DFT results

We ran r2SCAN+rVV10 on a gain peak (mostly the antisymmetric C-H stretch of CH2 bonded to two C) in the infrared difference spectrum (after less before, reacting groups only, field normal to the surface, 20 cm-1 line width) of the step Ru(chd)(CO)3 → Ru(chd)(CO)2* + CO (chd = 1,3-cyclohexadiene) on α-cristobalite SiO2(101) surface with 4.9 single silanol groups per nm² (1.6 nm² cell) (remark: not checked against measurements; the product may have lower forms) and found that its infrared intensity gained (per cell, as that of one line of the same height) is 2.8 km/mol.
When a gain peak (mostly the Si-H stretch of SiH bonded to three Si) in the infrared difference spectrum (after less before, reacting groups only, field normal to the surface, 20 cm-1 line width) of the step SnH4(g) → SnH3* + H* (at neighbouring atoms of two dimers in one row (bare Si and bare Ge)) on adsorbate-free Si(001)-(2x1) (2.4 nm² cell) is calculated with r2SCAN+rVV10 (remark: not checked against measurements; the product may have lower forms), the infrared intensity gained (per cell, as that of one line of the same height) is 10 km/mol.